Computed values

r2SCAN + T-matrix and Boltzmann transport predicts that the point defect Siᵢ in alpha-Ga₂O₃ (R-3c) (charge state +4, free-carrier scattering neglected, defect concentration 1 × 10²⁰ cm⁻³, directionally averaged) (remark: this method missed its lab check on dopants that give free carriers; the defect's scattering is probably a little low) has a 300 K lattice thermal conductivity with phonon MFPs boundary-limited to 20 nm of 4.68 W/(m·K), a 300 K lattice thermal conductivity with phonon MFPs boundary-limited to 100 nm of 6.64 W/(m·K) and a 300 K lattice thermal conductivity with phonon MFPs boundary-limited to 1000 nm of 9.58 W/(m·K).